Crystal & Case & Theory & Shortest Si(adsorbate)–Si(surface) bond length [Å] & Longest Si-H bond length in the adsorbate [Å] & Si-Si bond length of the adsorbed species [Å] \\
\hline
adsorbed SiH3SiH2 on the Si-terminated tetragonal-phase MoSi2(112) slab with a preadsorbed (CH3)3CN coverage of 2.4 nm⁻² & simulation cell of 1.65 nm² in the surface plane & rev-vdW-DF2 & 2.44 & 1.51 & 2.37 \\